{"formula": "Cd8BeTe9", "sg": "C222", "xc": "r²SCAN+rVV10", "volume [Å^3/atom]": 30}